Q: What does transition-state theory on r2SCAN+rVV10 give for the reaction HfCl4 → HfCl3* + Cl* on a-InGaZnO4 with a surface OH coverage of 6.9 per nm² (1.16 nm² cell, gas at 10 Pa) (remark: this method missed its lab check on sticking probabilities; a lower path may exist; an unconfirmed saddle; one patch of a glass that a learned potential made; other bonds change too; the slab has a lower form; with estimated vibrations)?
A: The log10 kr (reverse reaction, kr in s⁻¹) at 250 °C is -1.1.

Q: What does transition-state theory on optB88-vdW//r2SCAN+rVV10 give for the reaction [C2H5O]* + HfCl4 → Cl* + [C2H5O]HfCl3 at a full inhibitor layer of ethanol (bound by EtOH + OH* → C2H5O* + H2O; 5.9 per nm²), less one molecule per cell, on amorphous HfO2 with 6.7 OH per nm² (1.19 nm² cell, gas at 10 Pa) (remark: not checked against measurements; from a constrained structure, not a true saddle; in the adsorbed product the ligand only bridges to the surface; one patch of a glass that a learned potential made; the top may be a constrained point on the way into the layer; with estimated vibrations)?
A: The log10 kr (reverse reaction, kr in s⁻¹) at 250 °C is 3.6.

Q: What does transition-state theory on HSE06-D3(BJ)//r2SCAN+rVV10 give for the reaction O-H* + Hf(NMe2)4 → O-Hf(NMe2)3* + HNMe2 (Hf(NMe2)4 = tetrakis(dimethylamido)hafnium) at a full inhibitor layer of acetylacetone (enol) (bound by Hacac + OH* → C5H7O2* + H2O; 3.1 per nm²), less one molecule per cell, on a-Ta2O5 with a surface OH coverage of 4.7 per nm² (1.27 nm² cell, gas at 10 Pa) (remark: not checked against measurements; one patch of a glass that a learned potential made; other bonds change too; the slab has a lower form; with estimated vibrations)?
A: The log10 kr (reverse reaction, kr in s⁻¹) at 250 °C is 8.3 and the log10 of the reaction probability per impingement at T = 250 °C is 0.0.

Task: estimate the transition-state theory on r2SCAN+rVV10 result for the reaction [O]* + MoCl5 → Cl* + [O]MoCl4 at a full inhibitor layer of butanoic acid (bound by nPrCOOH → C4H7O* + O* + ½ H2; 3.9 per nm²) on clean molybdenum (110) surface (1.54 nm² cell, gas at 10 Pa) (remark: not checked against measurements; with estimated vibrations).
Answer: log10 kr (reverse reaction, kr in s⁻¹) at 400 °C 7.0, Arrhenius activation energy of the gaseous product's desorption step, 400 °C 1.45 eV, log10 of the pre-exponential factor for product desorption in s⁻¹ at 400 °C 17.7, base-10 logarithm of the product desorption rate constant in s⁻¹ at 400 °C 6.9 and log10 of the reaction probability per impingement at T = 400 °C -1.5

Task: estimate the transition-state theory on optB88-vdW//r2SCAN+rVV10 result for the reaction MoO2Cl2 → MoO2Cl2* (between the inhibitors) at a full inhibitor layer of butanethiol (bound by BuSH → C4H9S* + ½ H2; 5.7 per nm²), less one molecule per cell, on bare Ru(0001) (1.57 nm² cell, gas at 10 Pa) (remark: not checked against measurements; from a constrained structure, not a true saddle; the top may be a constrained point on the way into the layer; with estimated vibrations).
Answer: log10 kr (reverse reaction, kr in s⁻¹) at 400 °C -2.9 and log10 of the reaction probability per impingement at T = 400 °C -1.6

Q: What does transition-state theory on r2SCAN+rVV10 give for the reaction Mo(CO)6 → Mo(CO)5* + CO* at a full inhibitor layer of 2,2,6,6-tetramethyl-3,5-heptanedione (enol) (bound by Hthd → C11H19O2* + ½ H2; 1.3 per nm²) on bare W(110) (1.48 nm² cell, gas at 10 Pa) (remark: not checked against measurements; from a constrained structure, not a true saddle; the rate leaves out the wait in a deeper state, so may be far too fast; the top may be a constrained point on the way into the layer; with estimated vibrations)?
A: The log10 kr (reverse reaction, kr in s⁻¹) at 250 °C is -29.7 and the log10 of the reaction probability per impingement at T = 250 °C is -11.5.

Q: What does transition-state theory on optB88-vdW//r2SCAN+rVV10 give for the reaction HfCp(NMe2)3 → C11H22HfN3* + H* (by C-H scission; HfCp(NMe2)3 = (cyclopentadienyl)tris(dimethylamido)hafnium) at a full inhibitor layer of butanethiol (bound by BuSH → C4H9S* + ½ H2; 6.1 per nm²), less one molecule per cell, on bare Cu(111) (1.48 nm² cell, gas at 10 Pa) (remark: not checked against measurements; a product has no bond to the surface, and might desorb; a surface atom is drawn up, over an unknown barrier; an unconfirmed saddle; with estimated vibrations)?
A: The log10 kr (reverse reaction, kr in s⁻¹) at 250 °C is 12.7.

Task: estimate the transition-state theory on r2SCAN+rVV10 result for the reaction MoCl5 → MoCl4* + Cl* at a full inhibitor layer of methanethiol (bound by MeSH → CH3S* + ½ H2; 6.2 per nm²), less one molecule per cell, on bare TiN(100) slab (1.78 nm² cell, gas at 10 Pa) (remark: not checked against measurements; from a constrained structure, not a true saddle; other bonds change too; the rate leaves out the wait in a deeper state, so may be far too fast; the top may be a constrained point on the way into the layer; with estimated vibrations).
Answer: log10 kr (reverse reaction, kr in s⁻¹) at 400 °C 5.5

Task: estimate the transition-state theory on ωB97M-V//r2SCAN+rVV10 result for the reaction Co(CO)3(NO) → Co(CO)2(NO)* + CO on amorphous Si3N4 with 4.3 NH2 and 4.3 NH per nm² (1.16 nm² cell, gas at 10 Pa) (remark: r2SCAN+rVV10 missed its lab check on sticking probabilities; its edge-sharing tetrahedra may be unusually reactive; its electronic state is in doubt; one patch of a glass that a learned potential made; the slab has a lower form).
Answer: log10 kr (reverse reaction, kr in s⁻¹) at 250 °C 5.4 and log10 of the reaction probability per impingement at T = 250 °C -8.4

Q: What does transition-state theory on optB88-vdW//r2SCAN+rVV10 give for the reaction O-H* + MoCp2H2 → O-MoH2(C5H5)* + CpH (MoCp2H2 = bis(cyclopentadienyl)dihydridomolybdenum) on hydroxylated monoclinic ZrO2(-111), with 4.5 bridging OH per nm² (1.33 nm² cell, gas at 10 Pa) (remark: r2SCAN+rVV10 missed its lab check on sticking probabilities)?
A: The log10 kr (reverse reaction, kr in s⁻¹) at 250 °C is 6.4 and the log10 of the reaction probability per impingement at T = 250 °C is -9.0.

Q: What does transition-state theory on optB88-vdW//r2SCAN+rVV10 give for the reaction O-H* + Ru(chd)(CO)3 → O-Ru(CO)3(chd·H)* (Ru(chd)(CO)3 = tricarbonyl(1,3-cyclohexadiene)ruthenium) on amorphous MoO3 surface bearing 4.1 OH groups per square nanometer, a model of the native oxide on Mo metal (1.46 nm² cell, gas at 10 Pa) (remark: r2SCAN+rVV10 missed its lab check on sticking probabilities; one patch of a glass that a learned potential made; with estimated vibrations)?
A: The log10 kr (reverse reaction, kr in s⁻¹) at 250 °C is 2.9.

Q: What does transition-state theory on r2SCAN+rVV10 give for the reaction O-H* + WCl5 → O-WCl4* + HCl on Cu2O(100) with 5.6 bridging OH per nm² (a model of copper's native oxide) (1.43 nm² cell, gas at 10 Pa) (remark: this method missed its lab check on sticking probabilities; a lower, reacted state exists; with estimated vibrations)?
A: The log10 kr (reverse reaction, kr in s⁻¹) at 250 °C is 8.4 and the log10 of the reaction probability per impingement at T = 250 °C is 0.0.

Task: estimate the transition-state theory on r2SCAN+rVV10 result for the reaction [C4H4N]* + MoCl5 → Cl* + [C4H4N]MoCl4 at a full inhibitor layer of pyrrole (bound by pyrrole + OH* → C4H4N* + H2O; 2.7 per nm²), less one molecule per cell, on a-Al2O3 with a surface OH coverage of 7.2 per nm² (1.11 nm² cell, gas at 10 Pa) (remark: not checked against measurements; from a constrained structure, not a true saddle; in the adsorbed product the ligand only bridges to the surface; one patch of a glass that a learned potential made; the slab has a lower form; with estimated vibrations).
Answer: log10 kr (reverse reaction, kr in s⁻¹) at 400 °C 11.3

Task: estimate the transition-state theory on ωB97M-V//r2SCAN+rVV10 result for the reaction RuO4 → RuO4 (which only trades O with the surface, and is left with no bond to it) on a-SiO2 with 4.1 F/nm² (1.45 nm² cell, gas at 10 Pa) (remark: r2SCAN+rVV10 missed its lab check on sticking probabilities; a product has no bond to the surface, and might desorb; its electronic state is in doubt; one patch of a glass that a learned potential made; other bonds change too; the slab has a lower form; with estimated vibrations).
Answer: log10 kr (reverse reaction, kr in s⁻¹) at 250 °C -9.3

Task: estimate the transition-state theory on r2SCAN+rVV10 result for the reaction Mo(cht)(CO)3 → C10H7MoO3* + H* (by C-H scission; Mo(cht)(CO)3 = tricarbonyl(cycloheptatriene)molybdenum) on clean (001) surface of C54-type TiSi2 (1.57 nm² cell, gas at 10 Pa) (remark: this method missed its lab check on sticking probabilities; a lower path may exist; a lower, reacted state exists; other bonds change too; the slab has a lower form).
Answer: log10 kr (reverse reaction, kr in s⁻¹) at 250 °C 9.6 and log10 of the reaction probability per impingement at T = 250 °C 0.0

Task: estimate the transition-state theory on optB88-vdW//r2SCAN+rVV10 result for the reaction BuSH → SBu* + H* (by S-H scission; BuSH = butanethiol) on bare (010) surface plane of NiSi (Pnma indexing, shortest cell edge along b) (1.13 nm² cell, gas at 10 Pa) (remark: r2SCAN+rVV10 missed its lab check on sticking probabilities; the slab has a lower form).
Answer: log10 kr (reverse reaction, kr in s⁻¹) at 250 °C 3.1 and log10 of the reaction probability per impingement at T = 250 °C 0.0

Task: estimate the transition-state theory on r2SCAN+rVV10 result for the reaction Hf(NMe2)4 → C8H23HfN4* + H* (by C-H scission; Hf(NMe2)4 = tetrakis(dimethylamido)hafnium) at a full inhibitor layer of butanethiol (bound by BuSH → C4H9S* + ½ H2; 5.4 per nm²) on clean platinum (111) surface (1.67 nm² cell, gas at 10 Pa) (remark: not checked against measurements; a higher saddle may lie on the way; a product has no bond to the surface, and might desorb; a surface atom is drawn up, over an unknown barrier; an unconfirmed saddle; with estimated vibrations).
Answer: log10 kr (reverse reaction, kr in s⁻¹) at 250 °C 6.6